Simulation summary

Compound & Space group & Theory & Mass density [g/cm^3] & Nearest-neighbor distance averaged over all atoms [Å] & a-axis length [Å] & c lattice constant [Å] & avg. NN distance at the Ba site (3 neighbors) [Å] \\
\hline
rhombohedral InBa8N4 & R-3m, no. 166 & r2SCAN meta-GGA & 4.490 & 2.821 & 8.046 & 25.12 & 2.761 \\